Relaxed structures from a DFT study of a single Ru adatom at an A step (with a square microfacet), with Ti in every third site of its edge, of Ru(0001)

They can include metastable forms and reference structures, such as a clean host or a free molecule. Learned potentials proposed many of the starting structures, and made any amorphous part.

A clean slab (Ru107Ti), relaxed in PBEsol with the first 54 atoms held:
108
Lattice="8.0733 0 0 0 19.1215 0 0 0 24.45" pbc="T T F"
Ru 0 9.256 1.996
Ru 2.691 9.256 1.996
Ru 5.382 9.256 1.996
Ru 1.346 0.452 2.168
Ru 4.037 0.452 2.168
Ru 6.728 0.452 2.168
Ru 1.346 11.528 2.513
Ru 4.037 11.528 2.513
Ru 6.728 11.528 2.513
Ru 0 2.725 2.686
Ru 2.691 2.725 2.686
Ru 5.382 2.725 2.686
Ru 0 13.8 3.03
Ru 2.691 13.8 3.03
Ru 5.382 13.8 3.03
Ru 1.346 4.997 3.203
Ru 4.037 4.997 3.203
Ru 6.728 4.997 3.203
Ru 1.346 16.073 3.548
Ru 4.037 16.073 3.548
Ru 6.728 16.073 3.548
Ru 0 7.269 3.72
Ru 2.691 7.269 3.72
Ru 5.382 7.269 3.72
Ru 0 18.345 4.065
Ru 2.691 18.345 4.065
Ru 5.382 18.345 4.065
Ru 1.346 9.542 4.238
Ru 4.037 9.542 4.238
Ru 6.728 9.542 4.238
Ru 1.346 1.496 4.582
Ru 4.037 1.496 4.582
Ru 6.728 1.496 4.582
Ru 0 11.814 4.755
Ru 2.691 11.814 4.755
Ru 5.382 11.814 4.755
Ru 0 3.769 5.1
Ru 2.691 3.769 5.1
Ru 5.382 3.769 5.1
Ru 1.346 14.087 5.272
Ru 4.037 14.087 5.272
Ru 6.728 14.087 5.272
Ru 1.346 6.041 5.617
Ru 4.037 6.041 5.617
Ru 6.728 6.041 5.617
Ru 0 16.359 5.79
Ru 2.691 16.359 5.79
Ru 5.382 16.359 5.79
Ru 0 8.313 6.135
Ru 2.691 8.313 6.135
Ru 5.382 8.313 6.135
Ru 1.346 18.632 6.307
Ru 4.037 18.632 6.307
Ru 6.728 18.632 6.307
Ru 1.345 10.594 6.647
Ru 4.037 10.594 6.647
Ru 6.728 10.595 6.648
Ru 0.001 1.807 6.827
Ru 2.691 1.793 6.836
Ru 5.381 1.807 6.827
Ru -0.001 12.868 7.167
Ru 2.691 12.864 7.168
Ru 5.383 12.868 7.167
Ru 1.332 4.059 7.325
Ru 4.05 4.059 7.325
Ru 6.728 4.053 7.352
Ru 1.347 15.135 7.695
Ru 4.035 15.135 7.695
Ru 6.728 15.136 7.693
Ru 2.691 6.323 7.866
Ru 5.383 6.328 7.866
Ru 8.072 6.328 7.866
Ru 0.005 17.4 8.187
Ru 2.691 17.402 8.196
Ru 5.377 17.4 8.187
Ru 1.345 8.595 8.372
Ru 4.037 8.595 8.372
Ru 6.728 8.596 8.372
Ru 1.355 0.563 8.727
Ru 4.027 0.563 8.727
Ru 6.728 0.555 8.715
Ru 0.002 10.909 8.924
Ru 2.691 10.901 8.917
Ru 5.38 10.909 8.924
Ru 2.691 2.899 9.235
Ru 0.014 2.851 9.263
Ru 5.368 2.851 9.263
Ru 1.345 13.156 9.349
Ru 4.037 13.156 9.349
Ru 6.728 13.151 9.348
Ru 1.342 5.104 9.688
Ru 4.041 5.104 9.688
Ru 6.728 5.103 9.692
Ru 0.007 15.432 9.854
Ru 2.691 15.412 9.865
Ru 5.376 15.432 9.854
Ru 2.691 7.405 10.19
Ru 5.383 7.408 10.192
Ru 8.072 7.408 10.192
Ru 6.728 17.688 10.348
Ru 1.336 17.681 10.355
Ru 4.047 17.681 10.355
Ru 1.347 9.561 10.666
Ru 4.035 9.561 10.666
Ru 6.728 9.562 10.665
Ti 2.691 0.97 10.832
Ru 5.412 0.719 10.853
Ru 8.043 0.719 10.853

A clean slab (Ru107Ti), relaxed in RPBE with the first 54 atoms held:
108
Lattice="8.2032 0 0 0 19.4292 0 0 0 24.8435" pbc="T T F"
Ru 0 9.405 2.028
Ru 2.734 9.405 2.028
Ru 5.469 9.405 2.028
Ru 1.367 0.46 2.203
Ru 4.102 0.46 2.203
Ru 6.836 0.46 2.203
Ru 1.367 11.714 2.554
Ru 4.102 11.714 2.554
Ru 6.836 11.714 2.554
Ru 0 2.769 2.729
Ru 2.734 2.769 2.729
Ru 5.469 2.769 2.729
Ru 0 14.023 3.079
Ru 2.734 14.023 3.079
Ru 5.469 14.023 3.079
Ru 1.367 5.077 3.255
Ru 4.102 5.077 3.255
Ru 6.836 5.077 3.255
Ru 1.367 16.331 3.605
Ru 4.102 16.331 3.605
Ru 6.836 16.331 3.605
Ru 0 7.386 3.78
Ru 2.734 7.386 3.78
Ru 5.469 7.386 3.78
Ru 0 18.64 4.131
Ru 2.734 18.64 4.131
Ru 5.469 18.64 4.131
Ru 1.367 9.695 4.306
Ru 4.102 9.695 4.306
Ru 6.836 9.695 4.306
Ru 1.367 1.52 4.656
Ru 4.102 1.52 4.656
Ru 6.836 1.52 4.656
Ru 0 12.005 4.832
Ru 2.734 12.005 4.832
Ru 5.469 12.005 4.832
Ru 0 3.829 5.182
Ru 2.734 3.829 5.182
Ru 5.469 3.829 5.182
Ru 1.367 14.313 5.357
Ru 4.102 14.313 5.357
Ru 6.836 14.313 5.357
Ru 1.367 6.138 5.707
Ru 4.102 6.138 5.707
Ru 6.836 6.138 5.707
Ru 0 16.622 5.883
Ru 2.734 16.622 5.883
Ru 5.469 16.622 5.883
Ru 0 8.447 6.233
Ru 2.734 8.447 6.233
Ru 5.469 8.447 6.233
Ru 1.367 18.931 6.408
Ru 4.102 18.931 6.408
Ru 6.836 18.931 6.408
Ru 1.367 10.765 6.752
Ru 4.102 10.765 6.752
Ru 6.836 10.766 6.752
Ru 0.001 1.836 6.936
Ru 2.734 1.822 6.944
Ru 5.468 1.836 6.936
Ru 2.734 13.071 7.281
Ru 5.47 13.075 7.28
Ru 8.202 13.075 7.28
Ru 1.353 4.126 7.439
Ru 4.116 4.126 7.439
Ru 6.836 4.119 7.468
Ru 1.369 15.381 7.818
Ru 4.099 15.381 7.818
Ru 6.836 15.381 7.816
Ru 2.734 6.426 7.991
Ru 5.47 6.431 7.992
Ru 8.202 6.431 7.992
Ru 0.005 17.68 8.318
Ru 2.734 17.681 8.326
Ru 5.464 17.68 8.318
Ru 1.366 8.733 8.506
Ru 4.102 8.733 8.506
Ru 6.836 8.734 8.506
Ru 1.375 0.574 8.868
Ru 4.093 0.574 8.868
Ru 6.836 0.566 8.861
Ru 0.002 11.085 9.064
Ru 2.734 11.076 9.056
Ru 5.466 11.085 9.064
Ru 0.015 2.899 9.402
Ru 5.454 2.899 9.402
Ru 2.734 2.95 9.379
Ru 1.367 13.367 9.49
Ru 4.102 13.367 9.49
Ru 6.836 13.362 9.489
Ru 1.363 5.185 9.837
Ru 4.105 5.185 9.837
Ru 6.836 5.185 9.841
Ru 0.007 15.682 10.008
Ru 2.734 15.66 10.019
Ru 5.461 15.682 10.008
Ru 2.734 7.528 10.35
Ru 5.47 7.532 10.352
Ru 8.202 7.532 10.352
Ru 1.356 17.966 10.518
Ru 4.113 17.966 10.518
Ru 6.836 17.972 10.509
Ru 1.368 9.716 10.836
Ru 4.1 9.716 10.836
Ru 6.836 9.717 10.836
Ru 5.496 0.725 11.036
Ru 8.176 0.725 11.036
Ti 2.734 0.993 10.991
